compound & space group & system & functional & remark & result & experiment \\
\hline
Ta$_2$NbMo$_8$ & C2/m & - & DFT-PBEsol & - & formation enthalpy -0.10 eV/atom & - \\
palladium silicide & Fm$\bar{3}$m & - & PET-OMat-S (machine-learned potential) & - & formation enthalpy -0.64 eV/atom & Pd2Si (P-62m): formation enthalpy = -240.2 kJ/mol \\
Mg$_3$Ga(311) surface & Pm$\bar{3}$m & 11.7 Å thin film & DFT (LDA) & doubtful: it includes the strain energy of another functional's geometry & γ$_{surf}$ 0.90 J/m^2 & - \\
MoIr7 & Fm-3m & - & DFT-HSE06 & - & DOS near E$_F$ (about ±0.4 eV) 0.577 states/eV per atom & - \\
Ag2SeO4 & Fddd & - & optB88-vdW & - & theoretical widest gap in the density of states around E$_F$ 0.505 eV; theoretical HOMO-LUMO gap 0.505 eV & - \\
Ti$_2$NbRu$_6$Al$_3$ & C2/m & neutral vacancy on the Ru sublattice (next to 4 Al, 2 Nb and 2 Ti), cell size N$_{atoms}$ = 24 & HSE12 & - & DOS near E$_F$ (about ±0.4 eV) 0.362 states/eV per atom & - \\
Y2IrRh & Fm-3m & Pd substituting for Ir, 1 in 8 & DFT-r2SCAN & - & DOS near E$_F$ (about ±0.4 eV) 0.399 states/eV per atom & - \\
Hg$_3$SSe$_2$ & Cmc2$_1$ & Cl incorporated on the Se sublattice, 8.33% Cl-doped & DFT-r2SCAN & - & theoretical HOMO-LUMO gap 0.000 eV & - \\
LiRhSe$_2$(10$\bar{1}$0) surface & P$\bar{3}$m1 & 9.8 Å thin film & AM05 & - & theoretical VBM–CBM gap 0.00 eV & - \\
CaScAu4 & P4/mmm & (101) surface, 13.3 Å film & HISS & doubtful: it includes the strain energy of another functional's geometry & γ$_{surf}$ 1.21 J/m^2 & - \\
alpha-molybdenum trioxide & - & Au incorporated on the Mo sublattice, 25% Au-doped & r2SCAN+rVV10 & doubtful: the moment doesn't fit the electron count, so bands are partly filled on this k-mesh & net spin magnetisation per cell 1.121 μ_B; largest local magnetic moment (spin contribution) 0.806 μ_B & - \\
BaLaTe$_2$ & P4/mmm & S incorporated on the Te sublattice (next to 4 Ba and 2 La), 1 of 16 replaced & r2SCAN+SOC & - & DOS near E$_F$ (about ±0.4 eV) 0.544 states/eV per atom & - \\